Computed values

diamond (C), Hf_{C}, total magnetic moment 1 μB for q = +1 and 0 μB for q = 0 by r2SCAN (remark: such values missed their lab check) -> photoluminescence linewidth at 0 K for recombination of a conduction-band electron with the defect in charge state +1 0.23 eV